Computed values

Within r²SCAN+rVV10, aminated monoclinic HfO2(001), with 3.8 bridging NH2 and 3.8 bridging OH per nm², after replacing 1.9 NH2 per nm² by Br (1.05 nm² cell) (remark: a rebuilt layer, which a real surface needn't reach; the starting surface has a lower form) is found to have a pre-modification mean Bader charge of surface Hf that becomes bonded to 1 added Br of 2.66 e, a final-state mean Bader charge of surface hafnium bonded to 1 added Br of 2.65 e, an initial mean bond distance to back-bonded O neighbors, intact bonds, for surface Hf that takes up 1 added Br of 2.086 Å and an average length of the unbroken Hf–O back bonds after surface modification, for surface Hf atoms with 1 added Br attached of 2.118 Å.

Within RPBE-D3//r²SCAN+rVV10, XeF2 adsorbate on the (101) surface of α-cristobalite SiO2 with a single silanol coverage of 4.9 per nm² (coverage 0.61 per nm², reacted: split into XeOHF (with OH from the surface, unbound) and F (on Si), 1 Xe-F bond opened) (remark: the same calculation in r2SCAN+rVV10 missed its lab check; other products may be lower) is found to have a reactive adsorption energy from the gas (negative if exothermic) of -0.69 eV.